Simulation summary

compound; space group; system; functional; conduction band minimum below the vacuum level [eV]
trigonal Ba₃Se₂Po; P3̄m1; (112̄0) face, film 9.5 angstroms in thickness; optB88-vdW; 2.5
trigonal ordered Hg₀.₂₅Zn₀.₇₅Se; P3m1; (112̄0) face, film 8.1 angstroms in thickness; optB88-vdW; 4.2